First-principles data

Q: What does DFT (r2SCAN) give for tetragonal Ti₂CrRu [P4/mmm]?
A: The mean Bader charge (Ti) is 1.22 e, the mean Bader charge (Cr) is -0.53 e and the mean Bader charge (Ru) is -1.91 e.

Q: What does r2SCAN+rVV10 give for Fr2Cl13 [P-1]?
A: The mean Bader charge (Fr) is 0.91 e and the mean Bader charge (Cl) is -0.14 e.